## InGaZnO4 in the amorphous phase, O atom (bonded to 3 In and 1 Zn; 4.00 Å from the defect) at an O vacancy holding one H (charge -1; as H on metal; the missing O was bonded to 1 In, 1 Ga and 1 Zn; nearest metals Ga at 1.4 Å, In at 1.7 Å, Zn at 2.2 Å, Zn at 3.3 Å and In at 3.5 Å)
HSE06 on r2SCAN geometries results
remark: such values missed their lab check; a learned potential made the glass; metals trap two of the electrons, and in HSE06 such forms are almost never as stable as charge +1
quadrupole coupling C_Q of ¹⁷O: 2.52 MHz